DFT results

- Pd₃ZnSb [P2₁/m]: DFT (r2SCAN) magnitude of CQ(Sb) 136 MHz, highest nuclear quadrupole resonance frequency of antimony 37.9 MHz
- InSn₄Bi [C2/m]: DFT (r2SCAN) magnitude of CQ(Bi) 137 MHz, highest nuclear quadrupole resonance frequency of bismuth 22.6 MHz
- Sc₃Ni₂Ag₃ [P6̄2m]: DFT (r2SCAN) magnitude of CQ(Ni) 19.7 MHz, highest nuclear quadrupole resonance frequency of nickel 9.83 MHz, Vzz at the Ag nucleus 10.2 ×10²¹ V/m², electric field gradient asymmetry η at the silver nucleus 0.20
- BiTiSbO6 [P312]: DFT (r2SCAN) magnitude of CQ(Ti) 10.5 MHz, highest nuclear quadrupole resonance frequency of titanium 2.25 MHz, Vzz at the Sb nucleus 3.21 ×10²¹ V/m², electric field gradient asymmetry η at the antimony nucleus 0.00, magnitude of CQ(Sb) 42.2 MHz, highest nuclear quadrupole resonance frequency of antimony 12.7 MHz